We ran PBE on monoclinic ordered Mg0.5Zn0.5WO4 [P2, monoclinic] (+3% biaxial strain in the (001) plane) and found that its directionally averaged hole effective mass (harmonic mean) is 2.676 mₑ, its E(ε) − E(0) is 11.22 meV per atom and its avg. in-plane stress (+ = tension) is 4.931 GPa.
When tetragonal Sc2O2S (scandium oxysulphide) [I4/mmm, tetragonal] (on the lattice of Sc2O2Se) is calculated with LDA (VWN), the directionally averaged hole effective mass (harmonic mean) is 0.644 mₑ.
We ran PBEsol on trigonal Ge3 Mg1 O6 Zn2 [P3m1, trigonal] (remark: doubtful) and found that its directionally averaged hole effective mass (harmonic mean) is 0.964 mₑ.
We ran RPBE on orthorhombic ordered Hf0.5Zr0.5SiO4 [Immm, orthorhombic] and found that its directionally averaged hole effective mass (harmonic mean) is 1.779 mₑ.